Computed values

We ran a search for hops corrected in HSE06 (with a learned potential, which alone relaxed some or all structures) on CaF6Ni2 (P-31m) and found that its HSE06 migration energy for three-dimensional vacancy-mediated F diffusion is 0.975 eV.